DFT results

Formula & System & Functional & Remark & Bader effective charge of tungsten in the ground state [e] & Bader atomic charge q(W) in the core-hole final state, hole charge counted [e] \\
\hline
clean W(110) & surface W atom (bonded to 10 W, and to Si of the adsorbate; 0.1 Å above the adsorbate-free surface's top heavy atom) beside the adsorbed product of the step SiH3(NiPr2) → SiH3* + NiPr2*, coverage 0.88 per nm² & r2SCAN on r2SCAN+rVV10 geometries & the product may have lower forms & 0.07 & -0.56 \\